Computed values

compound, system, method, remark, "binding energy E_b referenced to an isolated H atom, positive for a bound state, for the Fermi level at the valence band maximum of amorphous InGaZnO₄ [eV]", "H binding energy with E_F at midgap of a-InGaZnO₄ (free-atom reference, positive = bound) [eV]"
O vacancy with added H near the amorphous SiO₂/amorphous InGaZnO₄ interface, 5.6 Å from interface 1 on the amorphous SiO₂ side, HISS, one site in one model; the passivant doesn't stay bonded at the defect; an unsure charge correction; its depth differs with its charge; not checked against measurements, 5.95, 4.17